We ran r2SCAN on Br bound to the Al vacancy in cubic IrAl (Pm$\bar{3}$m, no. 221) (Br with 8 Ir and 6 Al neighbors) (remark: the real crystal is probably full of vacancies, unlike this ideal one) and found that its q$_{Bader}$(Br) is -0.26 e and its Br Bader volume is 15.1 Å³.

When Li on Ga's site next to Zr on Ga's site in beta-Ga2O3 (C2/m) (charge 0, spin 1/2, on the Ga site with 4 O at a mean 1.84 Å and the Ga site with 6 O at a mean 2.00 Å, about C1 symmetry, nucleus: Ga with 4 O at 1.83 to 1.86 Å, 3.28 Å from the atom with the most spin) is calculated with HSE06 (remark: the isotropic part lacks core polarization), the isotropic hf interaction constant a of ⁶⁹Ga is -16.4 MHz and the b(⁶⁹Ga) (axial hf term, A∥ = a + 2b) is 0.52 MHz.

When an ordered monolayer of the carboxylic acid C19H38O2 (R-COOH → RCOO* + ½ H2, R = octadecyl) on unmodified cobalt (0001) (coverage 4.76 molecules nm⁻², 1 per surface cell) is calculated with optB88-vdW on rev-vdW-DF2 geometries (remark: this kind of calculation missed its lab check; such changes were mostly too negative; noisy by about 0.05 eV), the work function change upon coating is -1.62 eV.

When tetragonal TiAl$_{3}$ (I4/mmm, no. 139) (D022 structure, [110] tensile loading, all other stress components relaxed to zero) is calculated with PBEsol, the true stress at 15% tensile strain is 19.9 GPa, the true stress at 17.5% tensile strain is 20.3 GPa and the true stress at 20% tensile strain is 19.8 GPa.